Simulation summary

formula  space group  system  functional  remark  result
orthorhombic cobalt diantimonide  -  -  DFT-LDA  -  electronic DOS in a window of about ±0.2 eV centered on the Fermi energy 0.344 states/eV per atom
ZrWC  P3m1  -0.75% biaxial strain in the (11-20) plane  RPBE  -  electronic DOS in a window of about ±0.2 eV centered on the Fermi energy 0.541 states/eV per atom; Fermi velocity averaged over the Fermi surface 2.127 10⁵ m/s
Al₂CuSn  C2/m  at 0.5 GPa  DFT (PBEsol)  -  electronic DOS in a window of about ±0.2 eV centered on the Fermi energy 0.398 states/eV per atom; Fermi velocity averaged over the Fermi surface 10.38 10⁵ m/s
Y₃TiO₆  P-62m  +0.75% biaxial strain in the (0001) plane  DFT (PBEsol)  -  electronic DOS in a window of about ±0.2 eV centered on the Fermi energy 0.470 states/eV per atom; electron spin polarization in an energy window around E_F 69.75 %; largest atomic spin magnetic moment 0.507 μB; strain energy per atom 0.726 meV atom⁻¹; mean in-plane normal stress in the tension-positive convention 1.121 GPa
TiHfMoSi₆  P2  -  r2SCAN meta-GGA  -  electronic DOS in a window of about ±0.2 eV centered on the Fermi energy 0.248 states/eV per atom
Mg₆LuSc  P-6m2  +1.8% shear strain between [11-20] and [0001]  DFT (PBE)  -  electronic DOS in a window of about ±0.2 eV centered on the Fermi energy 0.866 states/eV per atom
L12 ScPt₃  -  -  DFT-LDA  -  electronic DOS in a window of about ±0.2 eV centered on the Fermi energy 0.717 states/eV per atom; Fermi velocity averaged over the Fermi surface 3.815 10⁵ m/s
AuCrSe₂  P-3m1  -  DFT (PBEsol)  -  electronic DOS in a window of about ±0.2 eV centered on the Fermi energy 0.260 states/eV per atom; Fermi velocity averaged over the Fermi surface 3.810 10⁵ m/s; electron spin polarization in an energy window around E_F 40.15 %; largest atomic spin magnetic moment 2.926 μB
barium iron tantalate  P4/mmm  -1% biaxial strain in the (001) plane  vdW-DF-cx  not the ground state  electronic DOS in a window of about ±0.2 eV centered on the Fermi energy 0.232 states/eV per atom; electron spin polarization in an energy window around E_F -56.28 %; largest atomic spin magnetic moment 3.453 μB
AlNbC₂  R-3m  -  SCAN  -  electronic DOS in a window of about ±0.2 eV centered on the Fermi energy 0.150 states/eV per atom; Fermi velocity averaged over the Fermi surface 7.322 10⁵ m/s
CaPd₂Ge₂  I4/mmm  -  DFT (PBEsol)  -  electronic DOS in a window of about ±0.2 eV centered on the Fermi energy 0.522 states/eV per atom; direction-averaged Drude plasma frequency 5.375 eV; ab-plane unscreened plasma frequency 5.222 eV; Drude plasma energy ħω_p along the c axis 5.669 eV; bulk resistivity × MFP, directional mean 10.87 10⁻¹⁶ Ω m²; ρλ perpendicular to the c-axis 10.53 10⁻¹⁶ Ω m²
Ti₂CSn MAX phase  -  +6.75% shear strain between [0001] and [1-100]  WC  -  electronic DOS in a window of about ±0.2 eV centered on the Fermi energy 0.474 states/eV per atom; strain energy per atom 20.93 meV atom⁻¹; shearing stress (τ) 6.454 GPa
LiYCu4  F-43m  -2.25% uniaxial strain along [110]  DFT (PBE)  -  electronic DOS in a window of about ±0.2 eV centered on the Fermi energy 0.600 states/eV per atom; strain energy per atom 1.308 meV atom⁻¹; uniaxial stress (tension positive) -1.685 GPa
AgHgO  P4/mmm  -  DFT (PBEsol)  -  electronic DOS in a window of about ±0.2 eV centered on the Fermi energy 0.400 states/eV per atom; Fermi velocity averaged over the Fermi surface 5.322 10⁵ m/s; c11 101.1 GPa; c12 88.27 GPa; c13 65.14 GPa; c33 205.7 GPa
CuHg₃  Fm-3m  -  DFT-LDA  -  electronic DOS in a window of about ±0.2 eV centered on the Fermi energy 0.307 states/eV per atom; Fermi velocity averaged over the Fermi surface 10.72 10⁵ m/s; energy relative to the Pm-3m phase 29.83 meV atom⁻¹
AgInCuSn  Pmn21  -  PBE+D3(BJ)  -  electronic DOS in a window of about ±0.2 eV centered on the Fermi energy 0.357 states/eV per atom